Calculated properties

rock-salt ScS(001) in Fm-3m, 12.9 Å slab; DFT (r2SCAN) (remark: doubtful: it includes the strain energy of another functional's geometry); surface formation energy 0.53 J m⁻²
cubic ZrN(001), 20.5 Å slab; DFT (r2SCAN) (remark: doubtful: it includes the strain energy of another functional's geometry); surface formation energy 1.51 J m⁻²
TaNb2Ru9 in P-3m1, (0001) surface, 13.3 Å film; PW91 (remark: doubtful: it includes the strain energy of another functional's geometry); surface formation energy 2.30 J m⁻²
fcc Ti(110), 17.2 Å slab; DFT-PBE (remark: doubtful: it includes the strain energy of another functional's geometry); surface formation energy 2.07 J m⁻² [measured: Ti (phase not stated): mean surface energy 1.7 J/m² (high temperature, printed temperature unit doubtful)]